Computed values

compound & case & theory & remark & average Bader charge of Cd [e] & average Bader charge of Hf [e] & average Bader charge of Zr [e] & average Bader charge of O [e] \\
\hline
Cd-doped tetragonal (P42/nmc) Hf0.5Zr0.5O2 with Cd on 6.25% of cation sites and compensating vacancies on 3.12% of O sites & cell and ions relaxed to zero stress, single Hf15Zr15Cd2O62 SQS cell & r2SCAN+rVV10 & the tetragonal cell is distorted, and is tetragonal only on average & 1.36 & 2.73 & 2.69 & -1.35 \\